Calculations on a Cl atom (bonded to Cl) of intact adsorbed Cl2 on pristine GaAs (110) facet (adsorbed at an areal density of 0.74/nm²) with r²SCAN+rVV10 (remark: at best metastable, as a reacted form is lower) yield a bond length Cl-Cl of 2.28 Å and a height above the adsorbate-free surface's top heavy atom of 2.6 Å.